{"compound": "In₂AlAs₂Sb", "space_group": "Cm", "method": "r2SCAN", "ΔHf [eV per atom]": -0.4}
{"compound": "Nb₃VMo₂Si₄", "space_group": "Amm2", "method": "r2SCAN", "ΔHf [eV per atom]": -0.5}
{"compound": "Sc₂SiTe", "space_group": "R-3m", "method": "LDA", "remark": "doubtful: it includes the strain energy of another functional's geometry", "ΔHf [eV per atom]": -1.0}
{"compound": "SnPt₃S₂Se₆", "space_group": "Pm", "system": "2D form, 1-layer slab", "method": "LDA", "remark": "doubtful: it includes the strain energy of another functional's geometry", "ΔHf [eV per atom]": -0.4}
{"compound": "YScGa", "space_group": "Pnma", "method": "r2SCAN-L", "remark": "doubtful: it includes the strain energy of another functional's geometry", "ΔHf [eV per atom]": -0.5}
{"compound": "TiPt₅", "space_group": "Cmmm", "method": "PBEsol", "ΔHf [eV per atom]": -0.6}
{"compound": "Co4Pd3Ni3", "space_group": "P3m1", "method": "GAM", "remark": "doubtful: it includes the strain energy of another functional's geometry", "ΔHf [eV per atom]": 0.1}
{"compound": "TiTa2Mo6", "space_group": "P-31m", "method": "PBEsol", "ΔHf [eV per atom]": -0.1}
{"compound": "Lu₂AuCu", "space_group": "Pmc2₁", "method": "vdW-DF-cx", "remark": "doubtful: it includes the strain energy of another functional's geometry", "ΔHf [eV per atom]": -0.6}
{"compound": "NbRhNi", "space_group": "Amm2", "method": "PET-OMat-S (machine-learned potential)", "ΔHf [eV per atom]": -0.3}
{"compound": "Rh₄Co", "space_group": "C2/m", "method": "r2SCAN", "remark": "doubtful: it includes the strain energy of another functional's geometry", "ΔHf [eV per atom]": 0.0}
{"compound": "Sr₂NH", "space_group": "Fd-3m", "method": "HSE06", "ΔHf [eV per atom]": -0.6}
{"compound": "HfIrCoAl", "space_group": "F-43m", "method": "HSE06", "remark": "doubtful: it includes the strain energy of another functional's geometry", "ΔHf [eV per atom]": -1.0}
{"compound": "Ca₃Sn₅", "space_group": "Cmcm", "method": "HSE06", "ΔHf [eV per atom]": -0.5}
{"compound": "CrCuAl", "space_group": "P4/nmm", "method": "r2SCAN", "ΔHf [eV per atom]": -0.1}
{"compound": "Zr₃SSe₃Te₂", "space_group": "Cm", "method": "r2SCAN+D3(BJ)", "ΔHf [eV per atom]": -1.4}
{"compound": "ordered WSe₁.₂₅Te₀.₇₅", "space_group": "Cm", "method": "LDA", "remark": "doubtful: it includes the strain energy of another functional's geometry", "ΔHf [eV per atom]": -0.4}
{"compound": "HfSeTe", "space_group": "P-3m1", "system": "2D form, 1-layer slab", "method": "rev-vdW-DF2", "ΔHf [eV per atom]": -1.0}
{"compound": "Pb3SnSe3Te", "space_group": "P4mm", "method": "WC", "remark": "doubtful: it includes the strain energy of another functional's geometry", "ΔHf [eV per atom]": -0.5}
{"compound": "ordered Hf₀.₅Zr₀.₅Ni₂Cu₃", "space_group": "Immm", "method": "r2SCAN", "ΔHf [eV per atom]": -0.2}
{"compound": "YCuPb", "space_group": "P6₃mc", "method": "HSE06", "remark": "doubtful: it includes the strain energy of another functional's geometry", "ΔHf [eV per atom]": -0.6}
{"compound": "CoSnPb", "space_group": "P4/mbm", "method": "r2SCAN", "ΔHf [eV per atom]": 0.3}
{"compound": "FeCoNi₁₀", "space_group": "C2/m", "method": "SOGGA", "remark": "doubtful: it includes the strain energy of another functional's geometry", "ΔHf [eV per atom]": 0.0}
{"compound": "Cu5O8", "space_group": "F-43m", "method": "LDA", "remark": "doubtful: it includes the strain energy of another functional's geometry", "ΔHf [eV per atom]": -0.5}